Computed values

Compound; Functional; Excess volume per area [Å]; Shortest Rh-Rh distance [Å]
the asymmetric 44.4° grain boundary (1 -11 5)/(-1 -1 1) (Σ21) in fcc Rh; DFT-r2SCAN; 0.29; 2.45